{"compound": "(101) BaMg2OsH8 surface", "space_group": "P42/mmc", "system": "outermost layer a half layer of H, subsurface H, from the bulk band edges", "method": "hybrid DFT (HSE06)", "electron affinity (EA) [eV]": 2.48}